First-principles data

1. rhombohedral RbPd2Se3 (R-3m): an independent-particle absorption spectrum (r2SCAN, shifted to HSE06's gap) photon energy at which absorption reaches 1 per μm 1.28 eV, electronic permittivity by independent particles 10.47, spread of the onset of absorption between polarisations 0.02 eV, calculated height of the onset of absorption above the band gap 0.04 eV